Q: What does HSE06 with spin–orbit coupling give for n-type carriers in Ca2 Ge3 O8 [C2/m, No. 12]?
A: The largest ratio of power factor to scattering time at 300 K is 2.6 ×10¹⁰ W/(m K² s), the largest ratio of power factor to scattering time at 600 K is 7.4 ×10¹⁰ W/(m K² s) and the largest ratio of power factor to scattering time at 900 K is 13 ×10¹⁰ W/(m K² s).

Q: What does r²SCAN with spin–orbit coupling give for electrons in AgZnAsS3 [Cc]?
A: The Seebeck coefficient at 300 K and a carrier concentration of 1e+18 cm⁻³ is -521 μV/K, the Seebeck coefficient at 300 K and a carrier concentration of 1e+19 cm⁻³ is -332 μV/K, the Seebeck coefficient at 300 K and a carrier concentration of 1e+20 cm⁻³ is -188 μV/K and the Seebeck coefficient at 300 K and a carrier concentration of 1e+21 cm⁻³ is -81 μV/K.

Task: estimate the HSE06 with spin–orbit coupling result for n-type carriers in Li1 Se2 Y1 [R-3m, No. 166].
Answer: Seebeck coefficient at 600 K and a carrier concentration of 1e+18 cm⁻³ -599 μV/K, Seebeck coefficient at 600 K and a carrier concentration of 1e+19 cm⁻³ -401 μV/K, Seebeck coefficient at 600 K and a carrier concentration of 1e+20 cm⁻³ -211 μV/K and Seebeck coefficient at 600 K and a carrier concentration of 1e+21 cm⁻³ -69 μV/K

Task: estimate the r²SCAN and r²SCAN+rVV10 result for Cd4TeSe2S [I-42m].
Answer: n (E ⊥ c) 2.560 and refractive index for polarisation parallel to the c-axis 2.572

Q: What does r²SCAN with spin–orbit coupling give for n-type carriers in Ga2 O5 Ti1 [Cmcm, No. 63]?
A: The largest ratio of power factor to scattering time at 300 K is 5.5 ×10¹⁰ W/(m K² s), the largest ratio of power factor to scattering time at 600 K is 16 ×10¹⁰ W/(m K² s) and the largest ratio of power factor to scattering time at 900 K is 25 ×10¹⁰ W/(m K² s).

Task: estimate the r2SCAN result for Na6 Sn2 Zn1 [C2/m, No. 12].
Answer: mean vibrational wavenumber of the Na sublattice 124 cm⁻¹, mean vibrational wavenumber of the Zn sublattice 112 cm⁻¹ and mean vibrational wavenumber of the Sn sublattice 83 cm⁻¹

Task: estimate the r2SCAN result for zinc hexafluorogermanate (ZnGeF6) [R-3, No. 148].
Answer: mean force-constant self-term for Zn 167 N/m, mean force-constant self-term for Ge 591 N/m and mean force-constant self-term for F 162 N/m

Q: What does r2SCAN give for LiNi2P2 [I4/mmm]?
A: The electron-phonon resistivity at 300 K is 21 μΩ cm.

Task: estimate the r2SCAN result for Ca3 Li4 N6 Si2 [C2/m, No. 12] (T = 600 K).
Answer: frequency below which phonons contribute 50% of κ_L in 100 nm grains 138 cm⁻¹ and frequency below which phonons contribute 90% of κ_L in 100 nm grains 565 cm⁻¹

Q: What does r²SCAN+U and HSE06 give for Ba1 F6 Mg1 V1 [P-31c, No. 163]?
A: The wavenumber ν̃ of the most intense IR line is 393 cm⁻¹, the intensity of the strongest infrared line is 970 km/mol, the sum of IR intensities is 2066 km/mol and the highest polar longitudinal optical phonon frequency is 529 cm⁻¹.

Task: estimate the r2SCAN result for Ag2BeGeS4 [I-4] (remark: without LO-TO splitting).
Answer: maximum zone-center phonon frequency (no LO-TO splitting) 512 cm⁻¹

Q: What does HSE06 with spin–orbit coupling give for holes in PtGeSe [Pca21]?
A: The Seebeck coefficient at 300 K and a carrier concentration of 1e+18 cm⁻³ is 466 μV/K, the Seebeck coefficient at 300 K and a carrier concentration of 1e+19 cm⁻³ is 282 μV/K, the Seebeck coefficient at 300 K and a carrier concentration of 1e+20 cm⁻³ is 156 μV/K and the Seebeck coefficient at 300 K and a carrier concentration of 1e+21 cm⁻³ is 55 μV/K.

Task: estimate the r2SCAN result for Cu2O [P21/m] (remark: has imaginary modes; may be too low, without LO-TO splitting).
Answer: maximum phonon wavenumber 640 cm⁻¹

Task: estimate the r²SCAN+rVV10 result for Bi2 K2 Mg1 Yb1 [P-4m2, No. 115] (T = 300 K).
Answer: median phonon MFP for thermal transport 39 nm, median speed of heat-carrying phonons 1.4 km s⁻¹ and κ-weighted median phonon relaxation time 24 ps

Q: What does r²SCAN+rVV10 give for Na2HfCl6 [R-3] (at 300 K)?
A: The 3rd-order/2nd-order force ratio in percent for thermal displacements with classical statistics is 23, the percentage of the inverse lifetime of heat-carrying phonons due to four-phonon collisions is 21 and the percentage of lattice thermal conductivity from wave-like tunnelling is 19.

Task: estimate the r2SCAN result for Ag1 Rh1 S2 [P2_1/m, No. 11].
Answer: d_NN(Rh–S) 2.36 Å and d_NN(Ag–S) 2.38 Å